Computed values

Q: What does HSE06+D3 give for As<sub>3</sub>Cd<sub>5</sub>InSb<sub>2</sub> (space group Cc)?
A: The net magnetic moment μ is 0.0 μB per atom.

Q: What does r2SCAN give for In<sub>2</sub>N<sub>4</sub>SrZr (space group P-3m1)?
A: The net magnetic moment μ is 0.0 μB per atom.

Q: What does r2SCAN give for BaCuO<sub>3</sub>Y (space group Pnma)?
A: The net magnetic moment μ is 0.0 μB per atom.

Task: estimate the r2SCAN result for YNiC2 (space group P4/nmm).
Answer: net magnetic moment μ 0.0 μB per atom